- the gas-phase dissociative electron attachment e⁻ + WOCl4(py) → WOCl3(py) + Cl⁻, py: pyridine: PBE0-D3(BJ)//ωB97X-D3(BJ) (remark: not checked against measurements) thermochemical threshold energy at 0 K -1.10 eV
- the gas-phase dissociative ionization e⁻ + TeCl(OSiMe3) → Te(OSiMe3)⁺ + Cl + 2 e⁻: B2GP-PLYP-D3(BJ)//ωB97X-D3(BJ) (remark: not checked against measurements) thermochemical threshold energy at 0 K 10.47 eV
- the gas-phase dissociative electron attachment e⁻ + Si(NH2)(NMe2)2 → Si(NH2)(NMe2) + NMe2⁻: CCSD(T)//ωB97X-D3(BJ) (remark: not checked against measurements) thermochemical threshold energy at 0 K 1.34 eV
- gas-phase ion-pair formation e⁻ + ScCl2(NHtBu) → ScCl2⁻ + NHtBu⁺ (rearranged) + e⁻: PBE0-D3(BJ)//ωB97X-D3(BJ) (remark: not checked against measurements) thermochemical threshold energy at 0 K 7.62 eV